At the r2SCAN+rVV10 level, monoclinic HfSe3 (001) on orthorhombic LaOS (201) shows an ideal work of separation of 0.27 J m⁻², a minimum interfacial distance of 3.12 Å and an interfacial dipole of 0.36 eV.

At the r2SCAN+rVV10 level, Pnma SrNbO3(010) on P4mm PbTiO3(100) (remark: this method failed a lab check: work of separation) shows an ideal work of separation of 3.17 J m⁻².

At the r2SCAN+rVV10 level, orthorhombic InI (111) on tetragonal BaTiO3 (110) shows an ideal work of separation of 0.72 J m⁻², a minimum interfacial distance of 2.31 Å and an interfacial dipole of 1.01 eV.

At the r2SCAN+rVV10 level, cubic Ba3SnO (110) on rhombohedral ZnSnF6 (01-12) (remark: this method failed a lab check: work of separation) shows an ideal work of separation of 1.91 J m⁻².

At the r2SCAN+rVV10 level, Pm-3n V3Ge(100) on Pm-3m TmMg(100) shows an ideal work of separation of 2.96 J m⁻², a minimum interfacial distance of 2.72 Å and a ΔΦ (film relative to the substrate) of 1.10 eV.

According to r2SCAN+rVV10, I-42m Ag2ZnSnS4(001) on P42/nmc HfO2(001) has an ideal work of separation of 0.36 J m⁻², a minimum interfacial distance of 2.49 Å and an interfacial dipole of 0.22 eV.

According to r2SCAN+rVV10, P63/mmc BN(0001) on Cmcm BaPdS2(010) has an ideal work of separation of 0.37 J m⁻², a minimum interfacial distance of 3.15 Å and an interfacial dipole of -0.18 eV.

According to r2SCAN+rVV10, pyrite-type PdSb2 (110) on tetragonal AgInS2 (101) (remark: this method failed a lab check: work of separation) has an ideal work of separation of 0.90 J m⁻².

According to r2SCAN+rVV10, Tl(0001) on Al-ended Nb2AlC(0001) (211 MAX structure) has an ideal work of separation of 1.43 J m⁻², a work of adhesion (limited to the metal's work of cohesion) of 0.94 J m⁻², a contact angle of 0 degrees and an interfacial distance of 2.56 Å.

At the r2SCAN+rVV10 level, Cmcm Nb2B3(010) on I-4 Ni3P(110) shows an ideal work of separation of 3.91 J m⁻², a minimum interfacial distance of 2.31 Å and a ΔΦ (film relative to the substrate) of -0.67 eV.

At the r2SCAN+rVV10 level, orthorhombic CaZrO3 (100) on tetragonal InGaSb2 (100) [zincblende (110)] shows an ideal work of separation of 0.50 J m⁻², a minimum interfacial distance of 1.93 Å and an interfacial dipole of -0.87 eV.

At the r2SCAN+rVV10 level, P63/mmc Re(0001) on Pnma Sr3SiO(100) (remark: this method failed a lab check: work of separation) shows an ideal work of separation of 1.69 J m⁻².